[DFT-r2SCAN] alpha-Al2O3 [R-3c], interstitial Co, net spin 3 μB at charge +2 and 2 μB at charge +1 (remark: such values missed their lab check): relaxation energy (charge +2, from the geometry of charge +1) = 1.20 eV, Huang Rhys factor (charge +2, from the geometry of charge +1) = 14, effective phonon energy (charge +2, along the +2/+1 configuration coordinate) = 77 meV, relaxation energy (charge +1, from the geometry of charge +2) = 1.20 eV, Huang Rhys factor (charge +1, from the geometry of charge +2) = 14, effective phonon energy (charge +1, along the +2/+1 configuration coordinate) = 78 meV
[r2SCAN+rVV10] coincidence interface of Mo(110) with Ti(0001), 15:14 coincidence cell, rotation angle 0.4°, Ti strained by 1.4% and -0.6% (remark: not checked against measurements; an idealized interface; the partner has distorted): work of cleaving inside the Mo, leaving its interfacial layer attached = 6.42 J/m²
[B2GP-PLYP-D3(BJ)//ωB97X-D3(BJ)] gas-phase dissociative ionization e⁻ + ZnH(hmds) → ZnH + hmds⁺ (rearranged) + 2 e⁻, hmds: bis(trimethylsilyl)amido (remark: not checked against measurements): thermochemical threshold energy at 0 K = 9.70 eV
[B2GP-PLYP-D3(BJ)//ωB97X-D3(BJ)] gas-phase dissociative electron attachment e⁻ + tBuOH → (CH3)2COH⁻ + CH3, parent molecule: tert-butanol (remark: not checked against measurements): thermochemical threshold energy at 0 K = 3.61 eV